DFT results

Formula & Case & Method & Remark & Core-level Co 2p3/2 binding-energy shift (relative to the substrate's own line) [eV] \\
\hline
bare Co(0001) slab & surface Co atom (bonded to H and 9 Co; level with the adsorbate-free surface's top heavy atom; one of 2 alike) beside the adsorbed product of the step EtSH → SEt* + H* (EtSH dissociates at a bond to H), at a coverage of 1.19/nm² & PBEsol ΔSCF on r2SCAN+rVV10 geometries & its lab check passed, but had no case like this; the product may have lower forms; about the mean of a spin-split line & -0.12 \\